NbV5Fe2 in I4/mmm by OFR2 (remark: doubtful: it includes the strain energy of another functional's geometry) → ΔH_mix relative to Nb3Fe (P4/mmm) and V3Fe (P4/mmm) 61.88 meV atom⁻¹